{"compound": "nickel palladium boride Ni₅Pd₃B₄", "space_group": "Cm", "method": "hybrid DFT (HSE06)", "theoretical energy gap [eV]": 0.00}
{"compound": "NiGeP₃", "space_group": "Cc", "system": "(010) slab, 21.1 Å film", "method": "r2SCAN+rVV10", "theoretical energy gap [eV]": 0.00}
{"compound": "Sc3HfC2S2", "space_group": "P3m1", "system": "(11-20) surface, 8.5 Å film", "method": "r2SCAN+D3(BJ)+SOC", "theoretical energy gap [eV]": 0.00}
{"compound": "Nb-W compound Nb₈W", "space_group": "I4/mmm", "system": "(110) slab, 20.8 Å film", "method": "hybrid DFT (HSE06)", "theoretical energy gap [eV]": 0.00}
{"compound": "Fe-Ni-Ga compound Fe₃Ni₄Ga", "space_group": "Fmmm", "method": "hybrid DFT (HSE06)", "theoretical energy gap [eV]": 0.00}
{"compound": "Ni-In-Sn compound Ni₂In₃Sn", "space_group": "Pn-3m", "method": "hybrid DFT (HSE06)", "theoretical energy gap [eV]": 0.00}
{"compound": "Ba₃P₂S₈", "space_group": "P-3m1", "method": "DFT (r2SCAN)", "theoretical energy gap [eV]": 2.43}
{"compound": "AsO₂", "space_group": "Pnma", "method": "HSEsol", "theoretical energy gap [eV]": 5.39}
{"compound": "wurtzite GaN", "space_group": "P63mc", "method": "DFT (PBEsol)", "theoretical energy gap [eV]": 1.90, "measured": "band gap 3.36 eV (hexagonal, 300 K)"}
{"compound": "TlLaCu2Cl6", "space_group": "R-3", "method": "DD-RSH-CAM", "theoretical energy gap [eV]": 6.05}
{"compound": "La3FeGa3Ge2", "space_group": "P-62m", "system": "(10-10) surface, 12.3 Å film", "method": "DFT (r2SCAN)", "theoretical energy gap [eV]": 0.00}
{"compound": "Fe₂Co₄CGe₂", "space_group": "I4/mmm", "system": "(101) slab, 8.3 Å film", "method": "DFT (r2SCAN)", "theoretical energy gap [eV]": 0.00}
{"compound": "ordered HfS₁.₅Se₀.₅", "space_group": "Pm", "system": "nanosheet, 3 layers", "method": "HISS+SOC", "theoretical energy gap [eV]": 1.87}
{"compound": "Nb2WMo4", "space_group": "Fmm2", "system": "(100) surface, 6.3 Å film", "method": "hybrid DFT (HSE06)", "theoretical energy gap [eV]": 0.00}
{"compound": "hafnium aluminum nitride Hf₆Al₂N", "space_group": "Fm-3m", "system": "(111) slab, 10.0 Å film", "method": "hybrid DFT (HSE06)", "theoretical energy gap [eV]": 0.00}
{"compound": "IrCu", "system": "(110) film, about 8 Å thick ({110} on the underlying tetragonal axes), with Ru for the outermost Cu", "method": "DFT (PBEsol)", "theoretical energy gap [eV]": 0.00}
{"compound": "Ir-Rh compound Ir₂Rh", "space_group": "P-3m1", "system": "(0001) slab, 19.8 Å film", "method": "r2SCAN+SOC", "theoretical energy gap [eV]": 0.00}
{"compound": "strontium iridium nickel antimonide SrIrNiSb₂", "system": "thin (100)-oriented layer, about 11 Å thick (on the ordered crystal's own axes), with Ru for the outermost Ir", "method": "DFT (PBEsol)", "theoretical energy gap [eV]": 0.00}
{"compound": "gallium aluminum telluride GaAl₂Te₃", "space_group": "C2/m", "method": "HISS", "theoretical energy gap [eV]": 2.21}
{"compound": "L10 CoNi", "system": "(110) slab, 5.1 Å film", "method": "DFT (LDA)", "theoretical energy gap [eV]": 0.00}
{"compound": "Zr-V-Pt compound Zr₂V₃Pt", "space_group": "P6₃/mmc", "method": "HSEsol", "theoretical energy gap [eV]": 0.00}
{"compound": "BaRuP", "space_group": "P4/nmm", "system": "(100) surface, 8.1 Å film", "method": "hybrid DFT (HSE06)", "theoretical energy gap [eV]": 0.00}
{"compound": "strontium yttrium sulfide Sr₂YS₃", "space_group": "P-3m1", "system": "(11-20) slab, 8.1 Å film", "method": "optB88-vdW", "theoretical energy gap [eV]": 0.00}
{"compound": "Al8P5Bi3", "space_group": "Pm", "method": "LC-ωPBE", "theoretical energy gap [eV]": 4.55}